Simulation summary

DFT (LDA) run on rhombohedral GaAlO3 (R-3), +2.4% uniaxial strain along [0001], other dimensions held finished: effective mass of electrons = 0.30 mₑ
PBEsol+D3 run on SrBiO2I (Cmcm), -1% uniaxial strain along [100] finished: effective mass of electrons = 0.52 mₑ
DFT-PBEsol run on monoclinic InGa2Al2N5 (Cm), +2.4% uniaxial strain along [001] finished: effective mass of electrons = 0.19 mₑ
PW91 run on galena (PbS) (Fm-3m), +2.4% uniaxial strain along [001] finished: effective mass of electrons = 0.16 mₑ; vs measured: unstrained PbS (halite, Fm-3m): electron mass 0.16 m_e
DFT-PBEsol run on tetragonal LiBiCr4O8 (I-4m2), +2.4% uniaxial strain along [100] finished: effective mass of electrons = 0.80 mₑ
mBJ run on tetragonal LiGaO2 (P41212), on the lattice of LiAlO2 finished: effective mass of electrons = 0.52 mₑ
DFT-PBEsol run on Y2HfTiO7 (Cm) (remark: doubtful) finished: effective mass of electrons = 3.72 mₑ
GLLB-SC run on monoclinic SnSSe (Cc), -0.8% uniaxial strain along [010] finished: effective mass of electrons = 0.35 mₑ
DFT-r2SCAN run on Pb2ZrTiO6 (R3m), +1% biaxial strain in the (0001) plane, other dimensions held (remark: doubtful) finished: effective mass of electrons = 1.65 mₑ
DFT-r2SCAN run on rhombohedral Na2BiNbO6 (R3) finished: effective mass of electrons = 0.43 mₑ
LAK run on tetragonal MgZnCl4 (P-4m2), -2% uniaxial strain along [110] finished: effective mass of electrons = 0.44 mₑ
PBE+D3(BJ) run on SbI3Cl8 (P-1), -0.5% uniaxial strain along [100] (remark: doubtful) finished: effective mass of electrons = 2.67 mₑ